DFT results

LuScNb₂Si₂ (space group Ima2, orthorhombic) by DFT-PBEsol (remark: doubtful: the cells may differ in a second way, such as a distortion that only some of them made, so their differences needn't come from the stated change) -> configurational energy (P4mm ordering taken as zero) -6.264 meV/atom
MgTaPtAu (space group P4/mmm) by DFT-PBEsol (remark: doubtful) -> configurational energy (P4mm ordering taken as zero) 20.48 meV/atom
Sr₂Mg₂SiGe (space group Ima2, orthorhombic) by r²SCAN+SOC (remark: doubtful: it includes the strain energy of another functional's geometry) -> configurational energy (P4mm ordering taken as zero) -0.035 meV/atom
Cs2Ca2PAs (space group Pmma) by BEEF-vdW (remark: doubtful: it includes the strain energy of another functional's geometry) -> configurational energy (P4mm ordering taken as zero) -1.182 meV/atom
Re₂AlGaSi₂ (space group I4̄m2, tetragonal) by DFT (LDA) (remark: doubtful: it includes the strain energy of another functional's geometry) -> configurational energy (P4mm ordering taken as zero) 2.902 meV/atom
ZrV₂WN₂ (space group Pmma, orthorhombic) by DFT-HSE06 (remark: doubtful: it includes the strain energy of another functional's geometry) -> configurational energy (P4mm ordering taken as zero) -57.89 meV/atom
MnCo₂Al₂Ga₂ (space group P4̄m2, tetragonal) by DFT-PBEsol (remark: doubtful) -> configurational energy (P4mm ordering taken as zero) -1.617 meV/atom